First-principles data

DFT-r2SCAN run on LiMn8Ge3 (#44) finished: net magnetic moment μ = 0.40 Bohr magnetons per atom